Mg2V2O7 (C2/m)
functional: PBEsol
remark: without LO-TO splitting
top zone-centre optical mode: 909 cm-1

Ni2CuPb (Fm-3m, cubic)
functional: PBEsol
remark: without LO-TO splitting
top zone-centre optical mode: 201 cm-1